{"formula": "WCo2Cu", "sg": "I4/mmm", "xc": "GGA-PBEsol", "V/N [Å³/atom]": 11.6}
{"formula": "AuAl8 intermetallic", "sg": "I4/mmm, #139", "case": "(100) biaxial strain, ε = -0.75%", "xc": "EAM (force field)", "V/N [Å³/atom]": 16.6}
{"formula": "NbV4Co intermetallic", "sg": "F-43m, #216", "xc": "GGA-PBEsol", "V/N [Å³/atom]": 13.6}
{"formula": "potassium tantalum bromide K2TaBr6", "sg": "Fm-3m, #225", "case": "ε_[110] = +1.2%, uniaxial", "xc": "MACE-MPA-0 (machine-learned potential)", "V/N [Å³/atom]": 34.5}